Computed values

When oxygen vacancy, amorphous InGaZnO$_{4}$, 3 K/ps cooling (average over 3 sites, each O site surrounded by 2 In + 1 Ga) is calculated with DFT-HSE06 (remark: a learned potential made the glass; not checked against measurements; the RPA puts such levels lower in energy; leaves out sites that trap nothing; some of its traps are shallow in r2SCAN, and may ionise in a larger cell), the E$_{c}$ − ε(2+/0) is 0.00 eV, the depth of the ε(+2/0) transition level below the CBM, after any downhill hop at each charge is -0.08 eV and the ε(+2/0) below the CBM, with both charge states at the same site is 0.20 eV.
We ran RPBE on rescaled rev-vdW-DF2 geometries on a substitutional hafnium impurity on a host site 0.7 Å below the stepped (211) face of iridium (remark: the same calculation in rev-vdW-DF2 missed its lab check on pure metals) and found that its E$_{sub}$ (Hf replacing Ir, solid Hf and Ir as references) is -2.85 eV and its seg. energy (ref. like site at depth 4.6 Å, negative favors this site) is -0.71 eV.
We ran LAK on r2SCAN geometries on an H on metal at interstitial H (charge -1) in amorphous indium gallium oxide with an atomic In:Ga ratio of 3:1 (remark: such values missed their lab check, which had only other elements; a learned potential made the glass; some sites aren't minima in HSE06; some sites include a lasting rearrangement of the glass; most sites probably have a lower form) and found that its mean magnitude of the ²H quadrupolar coupling constant C_Q over 16 sites is 0.067 MHz, its minimum magnitude of the ²H quadrupolar coupling constant C_Q over 16 sites is 0.034 MHz, its upper end of the range of ²H C_Q magnitudes at 16 sites is 0.114 MHz and its 1σ spread in the magnitude of C_Q(²H) across 16 sites is 0.021 MHz.
We ran transition-state theory on r2SCAN+rVV10 on the reaction MoO2Cl2 → MoO2Cl* + Cl* at a full inhibitor layer of aniline (bound by aniline → C6H6N* + ½ H2; 1.9 per nm²), less one molecule per cell, on bare Ru(0001) (1.57 nm² cell, gas at 10 Pa) (remark: not checked against measurements; an upper limit; with estimated vibrations) and found that its log10 of the net rate per site in s⁻¹ at 250 °C, for this reaction in the absence of competing ones is 4.2, its log10 of the net rate per site in s⁻¹ at 400 °C, for this reaction in the absence of competing ones is 4.2 and its log10 of the net rate per site in s⁻¹ at 550 °C, for this reaction in the absence of competing ones is 4.1.
When the gas-phase dissociation RhCp → Rh + Cp is calculated with r2SCAN-D4//ωB97X-D3(BJ) (remark: not checked against measurements; a ground state's spin is unsure; an atom's spin-orbit lowering may be too small), the 0 K bond dissociation energy is 3.12 eV.
We ran DFT (LDA) on wurtzite AlN co-doped with Ca (8.33% of cation sites) and Ti (8.33% of cation sites) ((0001)-oriented film at 0% biaxial strain, single Al$_{40}$Ca$_{4}$Ti$_{4}$N$_{48}$ special quasirandom structure, monodomain) (remark: not checked against measurements) and found that its piezoelectric stress constant e33 is 1.87 C/m2, its piezoelectric stress constant e31 is -0.62 C/m2, its piezoelectric stress constant e15 is -0.36 C/m2 and its effective piezoelectric stress coefficient e$_{31}$,f of a clamped film is -1.44 C/m2.
When Mo on W's site beside a vacancy of Se in free-standing monolayer 2H-WSe2 is calculated with r2SCAN+rVV10 (remark: such values missed their lab check), the ε(0/-) − E$_{v}$ is 1.35 eV, the E$_{c}$ − ε(0/-) is 0.35 eV and the vacuum-referenced (0/-1) charge transition level is -4.00 eV.
When CHNH$_{2}$ on δ-Ni$_{2}$Si(100), Ni-terminated, in the b < a < c axis setting is calculated with rev-vdW-DF2, the shortest C-Si distance (adsorbate C, surface Si) is 1.87 Å, the shortest C-Ni distance (adsorbate C, surface Ni) is 1.98 Å, the shortest N-Ni distance (adsorbate N, surface Ni) is 2.03 Å, the C–H bond distance in the adsorbate is 1.09 Å, the C–N bond distance in the adsorbate is 1.40 Å and the longest N–H bond in the adsorbed species is 1.03 Å.
We ran r2SCAN+rVV10 on one NH3 molecule in amorphous organosilicate dielectric (SiCOH) averaging 0.33 methyl groups per silicon atom (simulated as Si$_{30}$C$_{10}$O$_{55}$H$_{30}$) (in the ring of 10 Si and 10 O forming one cell's limiting constriction, whose centre lies 0.9 Å from the nearest atom of the undistorted network, shortest contact 2.10 Å for H···O) (remark: the glass is a bond-switching model; a lower path may be missing) and found that its site-to-site jump distance across the barrier is 3.2 Å, its largest net atomic displacement in the glass network on barrier crossing is 1.4 Å, its barrier height of that single hop above the higher of its two minima, at coarser numerical settings is 0.12 eV and its single-hop migration barrier from the deeper site (coarser settings) is 0.65 eV.
We ran r2SCAN-D4//ωB97X-D3(BJ) on the capture of a free electron by vapor-phase In(OAc)$_{3}$ with dissociation to In(OAc)$_{2}$⁻ + OAc (remark: not checked against measurements) and found that its thermodynamic threshold (T = 0 K) is 1.31 eV.
We ran scalar-relativistic LDA on an isolated pair of neutral H and Mg atoms (lowest electronic state found, relative to the separate atoms) (remark: not checked against measurements) and found that its energy relative to the separated atoms at R = 0.25 Å is 199.6 eV, its energy relative to the separated atoms at R = 0.3 Å is 134.9 eV, its energy relative to the separated atoms at R = 0.35 Å is 95.80 eV, its energy relative to the separated atoms at R = 0.4 Å is 71.06 eV, its energy relative to the separated atoms at R = 0.45 Å is 54.67 eV and its energy relative to the separated atoms at R = 0.5 Å is 43.27 eV.
When wurtzite-type GaN with gadolinium substituted on 16.7% of the cation sites ((0001) film, +2% biaxial strain, one Ga$_{40}$Gd$_{8}$N$_{48}$ SQS) is calculated with DFT (LDA) (remark: not checked against measurements), the a lattice parameter is 3.328 Å and the unit-cell parameter c is 5.139 Å.